First-principles data

formula	space group	functional	remark	result
La<sub>4</sub>AgAu	P4/mcc	DFT-r2SCAN	-	main component V<sub>zz</sub> of the EFG tensor at Au 6.77 ×10²¹ V/m²; gold electric field gradient (EFG) asymmetry parameter 0.00; unsigned quadrupole coupling constant (QCC) of Au 89.5 MHz; frequency of the uppermost Au NQR line 44.8 MHz
Cu<sub>2</sub>CdGeS<sub>4</sub>(010)/Bi<sub>2</sub>Te<sub>2</sub>Se(0001) heterojunction	-	r²SCAN+rVV10 with HSE06 band edges	this method missed its lab check	E<sub>c</sub>(Cu<sub>2</sub>CdGeS<sub>4</sub>) - E<sub>c</sub>(Bi<sub>2</sub>Te<sub>2</sub>Se) 1.09 eV
NiSb on InAlAs2(001)	-	r²SCAN with HSE06 band edges	this method failed a lab check: a barrier's change between two contacts on one III–V crystal; this method failed a lab check: a barrier's change between two nitrides or other such compounds on Si or Ge	n-type Schottky barrier height 0.57 eV; p-type Schottky barrier height 0.79 eV
Na<sub>2</sub>Ba<sub>6</sub>Cr<sub>2</sub>Ru<sub>2</sub>O<sub>17</sub>	P6<sub>3</sub>/mmc	DFT-r2SCAN	-	average chromium spin moment with its induced spin polarisation included 0.98 Bohr magnetons; average ruthenium spin moment with its induced spin polarisation included 2.8 Bohr magnetons